Calculated properties

[DFT (LDA)] RhTeBr in No. 156: lowest Γ-point phonon frequency excluding acoustic modes (imaginary reported as negative) = 119.2 cm^-1
[rev-vdW-DF2] Al2SeSCl2 in Pm, -2.4% uniaxial strain along [010]: calculated band gap = 3.48 eV
[GFN1-xTB (tight binding)] Ga6AlInAs7Sb in Cm, -0.5% uniaxial strain along [001]: average volume per atom = 24.3 Å^3/atom
[DFT-HSE06] Sc3Ir2Ag3 in P-62m: B_0 = 109 GPa
[MACE-MPA-0 (machine-learned potential)] MnFeGe in P63/mmc: average volume per atom = 12.5 Å^3/atom
[SevenNet-l3i5 (machine-learned potential)] Au₂Al₂GeO₆ in No. 12: average volume per atom = 12.5 Å^3/atom
[PET-OMAD-S+D3(BJ) (machine-learned potential)] Y₅Sc₃Bi₆As₂ in No. 166: B_0 = 73 GPa
[MACE-MPA-0 (machine-learned potential)] SrLa₂Nb₂O₉ in No. 139: elastic tensor component C11 = 285.4 GPa, elastic tensor component C12 = 57.27 GPa, elastic tensor component C13 = 68.12 GPa, elastic tensor component C33 = 122.5 GPa, elastic tensor component C44 = -114.3 GPa
[DFT-r2SCAN] Ni₄PdAgIn₆ in No. 10: near-Fermi-level density of states (DOS, window half-width ≈ 0.4 eV) = 0.459 states/eV per atom
[DFT-PBEsol] Ba₃Sn₂O₇ in No. 65, (100)-plane biaxial strain: -2.4%, cell clamped out of plane: strain energy = 10.35 meV atom⁻¹, average in-plane stress (tensile positive) = -4.528 GPa
[r2SCAN+D3(BJ)] Mo₃S₂Se₄ in No. 8, +1.5% (001) biaxial strain: a-axis length = 13.08 Å, unit-cell edge length b = 3.309 Å, unit-cell parameter c = 9.893 Å, mass density = 6.148 g/cm³, average nearest-neighbour interatomic distance = 2.455 Å, smallest first-neighbour distance of selenium = 2.517 Å
[DFT-PBEsol] Cd6S2SeTe3 in Cm, -1% biaxial strain in the (001) plane: calculated band gap = 0.27 eV